Calculated properties

Within PBEsol (partly with r2SCAN force constants) + T-matrix and Boltzmann transport, substitutional Pt (PtGe) in diamond-cubic germanium (neutral, 1e20 defects/cm³) (remark: the same calculation in r2SCAN missed its lab check; rough, as its electronic state depends on the k-points; the host's gap nearly or wholly closes in this functional; rough, as an atom is too loosely held to be harmonic; the force constants are rough) is found to have an average phonon-defect scattering rate at 0.5 THz of 71 ns⁻¹, an average phonon-defect scattering rate at 1 THz of 33 ns⁻¹, an average phonon-defect scattering rate at 1.5 THz of 64 ns⁻¹, an average phonon-defect scattering rate at 2 THz of 80 ns⁻¹, an average phonon-defect scattering rate at 3 THz of 72 ns⁻¹ and an average phonon-defect scattering rate at 4 THz of 34 ns⁻¹.
Interstitial Hf (Hfᵢ) in monoclinic hafnium(IV) oxide (net spin 0 μB at charge +2 and 1 μB at charge +1) was studied in HISS (remark: a lower electronic state was found; such values missed their lab check), where its PL FWHM (0 K, electron capture, initial charge +2) equals 0.46 eV.
Within rev-vdW-DF2, an ordered monolayer of the carboxylic acid C11H5F17O2 (R-COOH → RCOO* + H*, R = 1H,1H,2H,2H-perfluorodecyl, H* on a surface anion) on bare anatase TiO2(101) (2.58 molecules per nm², 1 per cell) (remark: not checked against measurements) is found to have a SAM formation energy per molecule vs the unfunctionalized surface and gas-phase precursor (negative if exothermic) of -1.99 eV and a SAM formation energy per area vs the unfunctionalized surface and gas-phase precursor (favorable when negative) of -5.1 eV/nm².
The Ta interstitial (Taᵢ) in ordered In₀.₇₅Al₀.₂₅As (P-43m) (an ordered alloy) was studied in HSE06 hybrid DFT (remark: a lower state may be missing; a charge may not be stable; a further charge may be stable; this method missed its lab check), where its maximum stable charge state, q_max equals 5 e.
Within HSE06-D3(BJ)//r2SCAN+rVV10, the etch step (*NH)3SiF + HF(g) → (*NH)2SiF2 + *NH2 (HF breaking the Si-N back bond; NH in place of three of the site's O neighbours) on α-cristobalite SiO₂(101) with 4.9 single Si-OH groups per nm² (1.63 nm² cell) (remark: not checked against measurements) is found to have an adsorption energy of the unreacted molecule (negative = exothermic) of -0.63 eV, a reaction energy from the separated reactants to the product of -0.43 eV and a reaction energy from the separated reactants to the product, at the best site found of -0.58 eV.
Within ωB97X-D3(BJ), gaseous Ni(NMe2)⁺ (triplet, cation of: (dimethylamido)nickel) is found to have a d(Ni–N) of 1.846 Å.
Within r2SCAN meta-GGA, HfO₂:Sc (Pca2₁, 6.25% cation-site substitution, 1.56% of O sites vacant for charge balance) ((001) film at -2% biaxial strain, one quasi-random Hf30Sc2O63 cell, single domain, axis 1 the long one and 3 along the polarization as counted from fluorite) (remark: not checked against measurements) is found to have a stiffness matrix element C11 of 451 GPa, a stiffness matrix element C22 of 417 GPa, a stiffness matrix element C33 of 439 GPa, a stiffness matrix element C23 of 153 GPa, a stiffness matrix element C13 of 139 GPa and a stiffness matrix element C12 of 197 GPa.
Within ωB97M-V/SMD//B3LYP-D4, the aqueous cleavage of the Si-O bond of Si(CH3)(OH)2-OSiH3 (a cluster model of a low-k organosilicate) by NH2OH (by its O) (3 further explicit waters, etchant at 1 mol/L, associative path) (remark: this method missed its lab check) is found to have a free energy of the pre-reaction complex with respect to the isolated reactants at 25 °C of 23.0 kJ mol⁻¹, a Gibbs energy of activation Δ‡G for TS1 measured from the isolated reactants (formation of the Si-O bond, 25 °C) of 50.4 kJ mol⁻¹, a ΔG of the adduct intermediate with respect to the separate reactants at 25 °C of 49.5 kJ mol⁻¹, a Gibbs free energy of TS2 (Si–O bond cleavage) relative to the separated reactants at 25 °C of 98.9 kJ mol⁻¹ and a Gibbs free energy of the product complex relative to the separated reactants at 25 °C of 40.1 kJ mol⁻¹.
Within r2SCAN on HSE06 geometries, a silicon–germanium divacancy (VSi–VGe) in zinc-blende Si₀.₅Ge₀.₅ (an ordered alloy, charge +1, spin 1/2, about Cs symmetry, nucleus: Ge with 4 Si at 2.38 to 2.44 Å, 5.97 Å from the atom with the most spin, mean of 2 alike) (remark: the isotropic part lacks core polarization) is found to have a ⁷³Ge isotropic HF parameter a of -9.78 MHz and a ⁷³Ge dipolar hyperfine constant T (A∥ = a_iso + 2T) of -1.25 MHz.
Within r2SCAN meta-GGA, a Si dangling bond (backed by three Si, a centre of the Pb family) near the interface of Si₂N₂O on a Si(001) substrate (0.8 Å into the Si from interface 1, total charge +1, reaction: Si-H → bare Si + H in a nearby bond) (remark: one path at one site in one model; the same calculation in HSE06 missed its lab check) is found to have a back-reaction barrier, Eb,rev of 0.86 eV.
Within r2SCAN ΔSCF on r2SCAN+rVV10 geometries, a surface Al atom (bonded to 6 Ru and 3 Al, and to C and S of the adsorbate; 0.2 Å below the adsorbate-free surface's top heavy atom) beside reacted thiophene (rearranged) on RuAl(110) (clean surface) (coverage 1.00 per nm²) (remark: its lab check passed, but had no case like this; its calibration, in a metal, may not carry over; other products may be lower) is found to have an Al 2p3/2 BE (vs. EF, one-point calibration to experiment) of 72.18 eV.
Within PBE0-D3(BJ)//ωB97X-D3(BJ), the gas-phase abstraction Hf(N(CH3)2)4 + H → Hf(CH3NCH2)(N(CH3)2)3 + H2 (remark: the same calculation in ωB97M-V missed its lab check on transition metals' reaction enthalpies) is found to have an enthalpy of reaction at 298 K of -56.0 kJ mol⁻¹.
The reaction Si-H + NH3 → Si-NH2 + H2 of one molecule with one Si-H bond in a-SiC:H with 42 at.% H (modeled as Si₄₀C₄₄H₆₀) (at one 1.48 Å bond picked as typical, with the attacked Si bonded to 1 H, 1 C and 2 Si, and the leaving H to 1 Si) was studied in r2SCAN+rVV10 (remark: barely checked against measurements; the glass is a bond-switching model; probably about 0.2 eV too low, to judge by coupled cluster on molecules; a higher saddle may lie on the way), where its energy of the activated complex relative to the free gas and the bare glass equals 2.23 eV and its energy barrier relative to the most stable pre-reaction complex at the bond equals 2.45 eV.
a ligand-exchange intermediate for GaF₃(g) + BH₃(g) → GaHF₂(g) + BH₂F(g) (singlet, with both the old and the new bonds) was studied in PW6B95-D3(BJ)//ωB97X-D3(BJ) (remark: not checked against measurements), where its enthalpy minus the summed enthalpies of the isolated reactants, all at 298 K equals -110.5 kJ mol⁻¹.
Within r2SCAN meta-GGA, oxygen vacancy (V_O) close to the interface between amorphous HfO₂ and amorphous In₃GaZn₂O₈ (0.0 Å into the amorphous HfO2 from interface 2) (remark: one site in one model; shallow levels aren't counted; includes a wider rearrangement of the stack; a lower structure may be missing) is found to have a stable charge state across the a-In₃GaZn₂O₈ band gap of 2 e.
Within ωB97M-V//ωB97X-D3(BJ), gaseous W(CO)3(N2) (name: tricarbonyl(dinitrogen)tungsten) (remark: not checked against measurements) is found to have an EA (vertical) of 1.56 eV, an adiabatic electron affinity of 1.70 eV and a VDE of the anion of 2.23 eV.